{"formula": "AlScMgO4", "sg": "R3m, rhombohedral", "case": "Pb_Al defect, 1 in 4", "xc": "HSE06", "remark": "doubtful", "net μ_spin per cell [μB]": 1}
{"formula": "In2BPAs2", "sg": "I-4m2, tetragonal", "case": "Ge_B defect, 1 in 5", "xc": "GGA-PBE", "remark": "doubtful: the moment doesn't fit the electron count, so bands are partly filled on this k-mesh", "net μ_spin per cell [μB]": 0.555, "largest local spin magnetic moment μ_spin [μB]": 0.038}
{"formula": "PdLi2O2", "sg": "Immm, orthorhombic", "case": "V_Pd^0 defect, 45-atom cell", "xc": "GGA-PBE", "remark": "doubtful: the moment doesn't fit the electron count, so bands are partly filled on this k-mesh", "net μ_spin per cell [μB]": 1.736, "largest local spin magnetic moment μ_spin [μB]": 0.244}
{"formula": "layered Li2MnO3", "sg": "C2/m", "case": "N substituting for O (site 2 of 2), 1 in 18", "xc": "PBEsol+U", "net μ_spin per cell [μB]": 1, "largest local spin magnetic moment μ_spin [μB]": 2.840}
{"formula": "P-AuBr", "case": "Zn_Au defect, under -1.6% of biaxial strain in the (001) plane, 1 in 16", "xc": "MS2", "net μ_spin per cell [μB]": 0.998, "largest local spin magnetic moment μ_spin [μB]": 0.204}
{"formula": "rhombohedral TiBaO3", "sg": "R3m, rhombohedral", "case": "N_O defect, 16.7% N", "xc": "r²SCAN", "net μ_spin per cell [μB]": 1, "largest local spin magnetic moment μ_spin [μB]": 0.325}
{"formula": "Pb2AlTaO6", "sg": "P4/mmm", "case": "N substituting for O (next to 1 Al and 1 Ta), 1 in 18", "xc": "GGA-PBE", "remark": "doubtful: the moment doesn't fit the electron count, so bands are partly filled on this k-mesh", "net μ_spin per cell [μB]": 0.832, "largest local spin magnetic moment μ_spin [μB]": 0.352}
{"formula": "Li2Se", "sg": "Immm, orthorhombic", "case": "F_i^0 defect, under +0.5% of biaxial strain in the (110) plane, 24-atom cell", "xc": "r²SCAN", "net μ_spin per cell [μB]": 1, "largest local spin magnetic moment μ_spin [μB]": 0.307}
{"formula": "ZnMgGeO4", "sg": "C2/m, monoclinic", "case": "N_O defect (site 1 of 3), 4.17% N", "xc": "optB88-vdW", "net μ_spin per cell [μB]": 1, "largest local spin magnetic moment μ_spin [μB]": 0.497}
{"formula": "AlFe2Mn", "sg": "I4/mmm, tetragonal", "case": "O_i^0 defect, 32-atom cell", "xc": "GGA-PBEsol", "net μ_spin per cell [μB]": 0.003, "largest local spin magnetic moment μ_spin [μB]": 2.063}
{"formula": "PbBr2", "case": "Sb_Pb defect in a sheet, 6.25% Sb", "xc": "GGA-PBE", "net μ_spin per cell [μB]": 1, "largest local spin magnetic moment μ_spin [μB]": 0.219}
{"formula": "w-BN", "sg": "P63mc", "case": "neutral H interstitial, 36-atom cell", "xc": "GGA-PBEsol", "net μ_spin per cell [μB]": 1, "largest local spin magnetic moment μ_spin [μB]": 0.338}
{"formula": "Au2SrO4", "sg": "I4_1/a, tetragonal", "case": "V_Sr^0 defect, 28-atom cell", "xc": "GGA-PBEsol", "net μ_spin per cell [μB]": 2, "largest local spin magnetic moment μ_spin [μB]": 0.133}
{"formula": "AgSrSeF", "sg": "P4/nmm, tetragonal", "case": "As_Se defect, 12.5% As", "xc": "GGA-PBE", "remark": "doubtful", "net μ_spin per cell [μB]": 0.333, "largest local spin magnetic moment μ_spin [μB]": 0.079}
{"formula": "HfZr2TiO8", "sg": "I-4", "case": "neutral Ti vacancy, 48-atom cell", "xc": "r²SCAN", "net μ_spin per cell [μB]": 4, "largest local spin magnetic moment μ_spin [μB]": 0.756}
{"formula": "ordered W0.25Mo0.75STe", "sg": "P3m1, trigonal", "case": "Fe_Mo defect (site 1 of 3), 1 in 9", "xc": "rVV10", "remark": "doubtful: the moment doesn't fit the electron count, so bands are partly filled on this k-mesh", "net μ_spin per cell [μB]": 1.8, "largest local spin magnetic moment μ_spin [μB]": 1.426}
{"formula": "rutile ZnF2", "sg": "P4_2/mnm, tetragonal", "case": "Ag_Zn defect, under +1.6% of biaxial strain in the (001) plane, 12.5% Ag", "xc": "PW91", "net μ_spin per cell [μB]": 1, "largest local spin magnetic moment μ_spin [μB]": 0.549}
{"formula": "V2MgO6", "sg": "Amm2, orthorhombic", "case": "P_O defect (1-fold site), 1 in 24", "xc": "GGA-PBEsol", "net μ_spin per cell [μB]": 1, "largest local spin magnetic moment μ_spin [μB]": 0.287}
{"formula": "Ga2SeS", "sg": "P3m1", "case": "I substituting for Se (site 1 of 2), 1 in 8", "xc": "r2SCAN+D3(BJ)", "remark": "doubtful: the moment doesn't fit the electron count, so bands are partly filled on this k-mesh", "net μ_spin per cell [μB]": 0.778, "largest local spin magnetic moment μ_spin [μB]": 0.052}
{"formula": "cubic perovskite BaLiF3", "case": "F_i^0 defect, 40-atom cell", "xc": "AM05", "net μ_spin per cell [μB]": 1, "largest local spin magnetic moment μ_spin [μB]": 0.409}
{"formula": "InScSi2O7", "sg": "C2, monoclinic", "case": "Cd_In defect, 1 in 4", "xc": "r2SCAN+D3(BJ)-ATM", "net μ_spin per cell [μB]": 1, "largest local spin magnetic moment μ_spin [μB]": 0.141}
{"formula": "ordered KBeAs0.5P0.5", "sg": "P-6m2, hexagonal", "case": "Te_As defect, 1 in 4", "xc": "LDA", "remark": "doubtful", "net μ_spin per cell [μB]": 0.007, "largest local spin magnetic moment μ_spin [μB]": 0.001}
{"formula": "LiO4Br", "case": "S_Br defect in a sheet, 1 in 4", "xc": "GGA-PBE", "net μ_spin per cell [μB]": 1, "largest local spin magnetic moment μ_spin [μB]": 0.148}
{"formula": "NbW2VS8", "sg": "Pmm2, orthorhombic", "case": "As_S defect (next to 2 Nb and 1 W), 6.25% As", "xc": "GGA-PBE", "remark": "doubtful", "net μ_spin per cell [μB]": 0.000, "largest local spin magnetic moment μ_spin [μB]": 0.000}